- K2BrClF8 [Immm]: r2SCAN r²SCAN energy gap without spin-orbit interaction 3.57 eV
- CaPtIn2 [Cmcm]: r2SCAN Drude plasma frequency 4.86 eV, Fermi-surface rms average of vF 7.18 ×10⁵ m/s, bulk resistivity × electron mean free path 15.9 ×10⁻¹⁶ Ω m², lowest free-carrier plasma energy 3.86 eV, highest plasma frequency ωp in any direction 5.59 eV, ρ × λ (best axis) 12.8 ×10⁻¹⁶ Ω m²
- Ag2Se [P4/nmm]: r²SCAN+rVV10 Vzz(Ag) -14.6 ×10²¹ V/m², EFG asymmetry parameter η at the Ag site 0.04, Vzz(Se) 3.72 ×10²¹ V/m², EFG asymmetry parameter η at the Se site 0.00
- K3NaNp2O9 [P-3m1]: r2SCAN ΔE(VB1–VB2) 0.00 eV
- PtPdCaSr [Amm2]: r2SCAN average interband dielectric loss factor ε″ over the 800–2500 nm band 27
- Lu2CaO4 [Pnma]: r2SCAN C11 178 GPa, C12 77.8 GPa, C13 53.6 GPa, C22 315 GPa, C23 85.3 GPa, C33 261 GPa
- ZnZr2 [I4/mmm]: r2SCAN ΔEf -0.20 eV/atom
- TiAg2Cs2Te4 [C222]: r²SCAN+rVV10 electron effective mass m* 0.89 m_e